Heusler NbCo2Al (space group Fm-3m); MACE-MPA-0 (machine-learned potential); lowest optical phonon at the zone centre (negative if imaginary): 159.1 cm⁻¹
Ga<sub>4</sub>As<sub>3</sub>Sb (space group Amm2, No. 38); r²SCAN; lowest optical phonon at the zone centre (negative if imaginary): 47.88 cm⁻¹; mean lattice thermal conductivity at 300 K: 25.30 W/(m K); mean lattice thermal conductivity at 300 K with a single isotope of each element: 25.83 W/(m K)
ZnAu<sub>4</sub>La (space group F-43m, No. 216); PET-OMAD-S (machine-learned potential); lowest optical phonon at the zone centre (negative if imaginary): -25.20 cm⁻¹
RhRuSrAs<sub>2</sub> (space group I-4m2, No. 119); PBEsol; lowest optical phonon at the zone centre (negative if imaginary): 97.02 cm⁻¹; resistivity from phonons at 300 K (in the basal plane): 42.50 μΩ cm; resistivity from phonons at 300 K (along c): 50.38 μΩ cm; electron-phonon coupling constant λ: 0.479; electrons' mean free path at 300 K: 4.693 nm
ZnCuIr<sub>2</sub> (space group P4mm, No. 99), ε = +1.5% along [100], all other strain components zero; r²SCAN; lowest optical phonon at the zone centre (negative if imaginary): 107.2 cm⁻¹
Hf4RuCo (space group I422); SOGGA; lowest optical phonon at the zone centre (negative if imaginary): 70.93 cm⁻¹
Pd<sub>3</sub>Sc<sub>2</sub>Mg (space group P4/mmm, No. 123); HSE06; lowest optical phonon at the zone centre (negative if imaginary): 81.67 cm⁻¹
C40 VSi2 (space group P6222), -1.2% uniaxial strain along [11-20]; CHGNet 0.3.0 (machine-learned potential); lowest optical phonon at the zone centre (negative if imaginary): 84.05 cm⁻¹